Calculated properties

Formula; Space group; Method; Length of lattice vector a [Å]; c-axis lattice parameter [Å]; Mass density [g/cc]; Mean nearest-neighbor separation [Å]; Shortest interatomic distance d_min [Å]
Sc3BC3; P4/mmm; r²SCAN; 3.338; 7.743; 3.498; 1.891; 1.453